First-principles data

- Cl/Si(100)-(2×1) with Cl-Si-Si-Cl dimers, etch step (*Si)2(*SiCl)Si• + PF5(g) → (*Si)2(*SiCl)SiF + PF4(g) (the dangling bond taking F from PF5), supercell cross-section 1.18 nm²: r²SCAN+rVV10 Δμ_⊥ per cell (initial surface → TS, outward positive) 0.03 e Å, transition-state Hirshfeld charge of the reacting silicon atom 0.10 e, transition-state Hirshfeld charge of the reacting phosphorus atom 0.58 e, transition-state Hirshfeld charge of the reacting fluorine atom -0.13 e, shift in the out-of-plane dipole per cell relative to the pre-step surface (positive toward vacuum, after reaction and loss of any volatile product) -0.07 e Å
- fluorinated monoclinic ZrO2(-111) carrying 18.0 F per square nanometre, etch step HBr(g) → Br (on 1 Zr) + H (on 1 O), with the surface's Zr-F and Zr-F formed, and O-Zr and Zr-F parted (HBr splitting its H-Br bond, starting over Zr and O), supercell cross-section 1.33 nm²: r²SCAN+rVV10 (remark: the saddle covers only a later part of the step; the surface is metastable, as it has a lower form) Δμ_⊥ per cell (initial surface → TS, outward positive) 0.16 e Å
- hydroxylated α-cristobalite SiO2(101) (single silanols, 4.9 OH/nm²), reaction O-H* + O-Ta(NMe2)4* → (O)2Ta(NMe2)3* + HNMe2 (later ligand exchange; following O-H* + Ta(NMe2)5 → O-Ta(NMe2)4* + HNMe2; the grafted Ta is bonded to one O of the surface), slab area 1.63 nm² per cell: r²SCAN+rVV10 difference in surface-normal dipole per cell, reacted surface without any gaseous product minus the step's starting surface (positive towards the vacuum) -0.01 e Å
- slab of Ge(111) whose top-layer atoms are each capped with one H, etch step (*Ge)SiCl3 + H2O(g) → *GeH + SiCl3(OH)(g) (H2O breaking the last Si-Ge back bond), supercell cross-section 1.25 nm²: r²SCAN+rVV10 Δμ_⊥ per cell (initial surface → TS, outward positive) 0.43 e Å, transition-state Hirshfeld charge of the reacting germanium atom -0.08 e, transition-state Hirshfeld charge of the reacting silicon atom 0.39 e, transition-state Hirshfeld charge of the reacting oxygen atom -0.13 e, transition-state Hirshfeld charge of the reacting hydrogen atom 0.09 e, shift in the out-of-plane dipole per cell relative to the pre-step surface (positive toward vacuum, after reaction and loss of any volatile product) 0.19 e Å
- diamond(111), with one H on each top C atom, etch step (*C)3CH + HF(g) → (*C)2CHF + *CH (HF breaking the C-C back bond), 0.88 nm² cell: r²SCAN+rVV10 Δμ_⊥ per cell (initial surface → TS, outward positive) -0.35 e Å, outward dipole moment of the cell with the products adsorbed, relative to the unreacted surface -0.12 e Å
- (0001) surface of β-Si3N4 covered with NH2 (6.0 nm⁻²) and NH (6.0 nm⁻²), reaction N-H* + N-B(NH2)2* → (N)2B(NH2)* + NH3 (condensation; following N-H* + BCl3 → N-BCl2* + HCl and then N-BCl2* + NH3 → N-BCl(NH2)* + HCl and then N-BCl(NH2)* + NH3 → N-B(NH2)2* + HCl; the grafted B is bonded to one NH of the surface), slab area 1.50 nm² per cell: r²SCAN+rVV10 difference in surface-normal dipole per cell, reacted surface without any gaseous product minus the step's starting surface (positive towards the vacuum) -0.04 e Å
- MoS2 monolayer in which one upper S atom in 16 is vacant, etch step COF2(g) → COF (near the surface, with no covalent bond to it) + F (on 3 Mo) (COF2 breaking its C-F bond), supercell cross-section 1.40 nm²: r²SCAN+rVV10 Δμ_⊥ per cell (initial surface → TS, outward positive) 0.02 e Å, outward dipole moment of the cell with the products adsorbed, relative to the unreacted surface -0.53 e Å
- hydroxylated HfO2(001) of the monoclinic phase, with 7.6 bridging OH groups per nm², reaction O-H* + O-SiCl3* → (O)2SiCl2* + HCl (later ligand exchange; following O-H* + SiCl4 → O-SiCl3* + HCl; the grafted Si is bonded to two O and one OH of the surface), slab area 1.06 nm² per cell: r²SCAN+rVV10 difference in surface-normal dipole per cell, reacted surface without any gaseous product minus the step's starting surface (positive towards the vacuum) 0.28 e Å
- clean hexagonal La2O3(0001), etch step *La + *OH + HBr(g) → *La-Br + H2O(g) (HBr turning OH into H2O; once the site has reacted with 1 HBr), supercell cross-section 1.20 nm²: r²SCAN+rVV10 shift in the out-of-plane dipole per cell relative to the pre-step surface (positive toward vacuum, after reaction and loss of any volatile product) -0.26 e Å
- fluorinated TiO2(101) (anatase) bearing 5.2 terminal F/nm² and 5.2 bridging F/nm², etch step *TiF + *O + HF(g) + H2O(g) → *TiF-F + *O-H + H2O(g), where F is shared with Ti (HF splitting its H-F bond over TiF and O, with H2O as the proton's relay), at a site with one Ti that starts bonded to O at 1.86, O at 1.93, O at 1.93, O at 1.96, O at 2.00 and F at 1.98 Å, 1.16 nm² cell: r²SCAN+rVV10 shift in the out-of-plane dipole per cell relative to the pre-step surface (positive toward vacuum, after reaction and loss of any volatile product) 0.07 e Å
- bare α-Al2O3(0001), reaction SiH2Cl2 → SiH2Cl* + Cl* (dissociative adsorption), slab area 1.37 nm² per cell: r²SCAN+rVV10 Δμ_z (outward), adsorbed-product state minus pre-step surface -0.33 e Å
- bare AlN(10-10), etch step CHF3(g) → CF2 (near the surface, with no covalent bond to it) + F (on 1 Al) + H (on 1 N) (CHF3 breaking its C-F bond), 0.93 nm² cell: r²SCAN+rVV10 (remark: other bonds change too) Δμ_⊥ per cell (initial surface → TS, outward positive) 0.09 e Å